HSE06 run on alpha-cristobalite silicon(IV) oxide, shear strain of +2.25% between the [001] and [100] directions finished: calculated band-gap energy = 7.40 eV; vs expt.: unstrained SiO2 (hexagonal, P3121): band gap = 8.9 eV (direct)